Crystal & Symmetry & Theory & Result \\
\hline
Sr2Pb & Pnma & r2SCAN & polaron-renormalized electron effective mass 0.073 mₑ; polaronic hole mass 0.19 mₑ \\
Ti$_{2}$MnCoRh$_{2}$Ga$_{2}$ & P$\bar{4}$m2 & r2SCAN + spin-orbit coupling & manganese orbital moment m$_{orb}$ for S ∥ c 0.018 μ_B; orbital magnetic moment of manganese with spins along the a axis 0.016 μ_B \\